DFT results

the gas-phase dissociation NbI5⁻ → NbI4⁻ + I
functional: ωB97M-V//ωB97X-D3(BJ)
remark: not checked against measurements; far from the other functionals
0 K dissociation energy: 1.69 eV

single Cs atom on freestanding 1T-PtSe₂ monolayer with one Se vacancy in the top Se layer
functional: rev-vdW-DF2 on r²SCAN+rVV10 geometries
remark: not checked against measurements
out-of-plane diffusion barrier across the sheet from the top side, from the landing site: 5.05 eV
permeation barrier through the sheet from the lower side, relative to the adsorption site where the atom lands: 4.56 eV

Si(100)-(2×1), with one Cl on each dimer atom, reaction Cl* + SiMe3(NMe2) → NMe2* + SiMe3Cl (SiMe3(NMe2) = (dimethylamino)trimethylsilane), 1.18 nm² cell
functional: optB88-vdW//r²SCAN+rVV10
remark: r2SCAN+rVV10 missed its lab check on barriers; a higher saddle may lie on the way
ΔE‡ (from the adsorbed state): 1.87 eV
E_TS relative to the separated reactants: 1.24 eV

splitting of Ti(NH₃)I₄* into TiI₄* + NH₃* on the mixed nitrogen/titanium-terminated TiN(100) surface
functional: rev-vdW-DF2
remark: this method puts whole depositions too far uphill; an adsorbed state has a lower form, perhaps behind a barrier
reaction energy with each species adsorbed separately: 1.85 eV

slab model of the orthorhombic Pca21 ZrO₂ (101) surface (free-standing, 8 cation layers), polar axis along c, 1 H₂O adsorbed on each surface and 1 H⁺ transferred from the positive to the negative surface per 37 Å² cell
functional: r²SCAN+rVV10
remark: not checked against measurements
polar displacement ratio u_mid/u_bulk (mid-film component along u_bulk): 111 %
mid-film cation–anion polar displacement (in-plane magnitude): 0.221 Å
mid-film polar displacement δ_z (cations relative to anions, z toward the positive face): 0.234 Å

gas-phase ion-pair dissociation e⁻ + GeH₂FCl → GeH₂Cl⁺ + F⁻ + e⁻
functional: PBE0-D3(BJ)//ωB97X-D3(BJ)
remark: not checked against measurements
thermodynamic threshold (T = 0 K): 10.01 eV

aqueous conversion of [ZrCl(OH)(H2O)6]²⁺ (dodecahedral, singlet) to [ZrCl(OH)(H2O)5]²⁺ (pentagonal bipyramidal, singlet), H₂O(l) used to balance the equation
functional: r²SCAN-D4/SMD//B3LYP-D4 with no outer waters
remark: not checked against measurements
Gibbs energy change under standard-state conditions at 25 °C: -3.2 kJ mol⁻¹

gas-phase reaction NH3 + Si(OH)3(Si(OH)3) → SiH(OH)3 + Si(OH)3(NH2), second reactant: a molecular model of an oxygen vacancy, which is an Si-Si bond; surface modeled: silica
functional: transition-state theory with Eckart tunneling on CCSD(T)//ωB97X-D3(BJ)
remark: not checked against measurements; another of the model's groups binds in the highest saddle, which may lie too low; one step's saddle wasn't found in DFT
log₁₀ of the second-order rate constant (cm³ molecule⁻¹ s⁻¹) in the infinite-pressure limit at 100 °C: -27.5
log₁₀ of the second-order rate constant (cm³ molecule⁻¹ s⁻¹) in the infinite-pressure limit at 200 °C: -24.7
log₁₀ of the second-order rate constant (cm³ molecule⁻¹ s⁻¹) in the infinite-pressure limit at 300 °C: -22.9
log₁₀ of the second-order rate constant (cm³ molecule⁻¹ s⁻¹) in the infinite-pressure limit at 400 °C: -21.6

gas-phase dissociation Re(OMe) → Re + OCH3
functional: PBE0-D3(BJ)//ωB97X-D3(BJ)
remark: not checked against measurements
bond dissociation energy at 0 K: 2.80 eV

Si dangling bond back-bonded to two N and one O near the Si₂N₂O/Si(001) interface, 3.5 Å into the amorphous Si2N2O from interface 1, total charge 0, reaction: Si• + H2O → Si-OH + H
functional: r2SCAN meta-GGA
remark: one path at one site in one model; the released atom ends up bonded, not free; not checked against measurements
initial-state energy, E_IS, with the lone neutral dangling bond and H₂O in the gas phase as the energy zero: -0.19 eV
TS energy referenced to the separated reactants, neutral dangling bond and gas-phase H₂O: 0.93 eV
E_FS − E(DB⁰) − E(H₂O, gas): -0.33 eV

bare W(110) against amorphous Si₃N₄ having 4.3 NH₂ and 4.3 NH sites per nm², initial uptake of WCl5 after the inhibitor (dimethylamino)trimethylsilane (100 Pa; a layer with a one-molecule gap in each cell wherever it stays), precursor pressure of 10 Pa
functional: transition-state theory on optB88-vdW//r²SCAN+rVV10 (no better than guessing on published processes)
remark: r2SCAN+rVV10 missed its lab check on sticking probabilities; first steps on ideal surfaces, not a film's selectivity; one patch of a glass that a learned potential made; the slab has a lower form; this approach missed its lab check on selectivity; uptake on W(110) may be too high
log10 of the uptake rate ratio of W(110) to Si₃N₄ at 250 °C: 0.0
log10 of the uptake rate ratio of W(110) to Si₃N₄ at 400 °C: 0.0
log10 of the uptake rate ratio of W(110) to Si₃N₄ at 550 °C: 0.0

gaseous CoCl2(NH2), name: amidodichlorocobalt
functional: B2GP-PLYP-D3(BJ)//ωB97X-D3(BJ)
remark: not checked against measurements; an electronic state is unsure
vertical ionization energy: 9.76 eV
adiabatic ionization potential: 9.46 eV
electron affinity (vertical): 3.52 eV
adiabatic electron affinity (EA_a): 3.82 eV